DFT results

| crystal | case | theory | remark | result |
|---|---|---|---|---|
| heavily fluorine-doped β-Ga2O3 (C2/m) with dopants occupying 5.56% of the oxygen sites (3.2×10²¹ atoms/cm³) | neutral dopants periodically arranged on Cs sites adjoining 3 Ga (including 1 tetrahedral), undoped lattice constants from r2SCAN, SOC omitted | LAK on r2SCAN geometries | the same calculation in HSE06 missed its lab check; another form is close in energy, and other methods may prefer it | calculated change in Eg on adding as many electrons to the undoped host in jellium -0.023 eV; increase in the absorption threshold energy on adding the same number of electrons to the undoped host in jellium 1.880 eV; optical effective mass of the undoped host with the same number of electrons added in a jellium background 0.585 m_0; bare plasma frequency ωp of the dopant-free host with equally many electrons in jellium 2.73 eV |
| hydroxylated (-111) surface of monoclinic HfO2 with 2.3 terminal and 2.3 bridging OH groups per nm² | C atom (in C3H5O2; bonded to 2 H and 2 C) of reacted EtCOOH (split into C3H5O2 (on Hf) and H (on O)), 0.76 nm⁻² coverage | r2SCAN ΔSCF on r2SCAN+rVV10 geometries | not checked against measurements; other products may be lower | core-level C 1s binding-energy shift (relative to C bonded to 2 H and 2 C in gaseous EtCOOH) -0.84 eV; initial-state part of the C 1s shift (relative to C bonded to 2 H and 2 C in gaseous EtCOOH) 0.29 eV; final-state (screening) part of the C 1s shift (relative to C bonded to 2 H and 2 C in gaseous EtCOOH) -1.13 eV |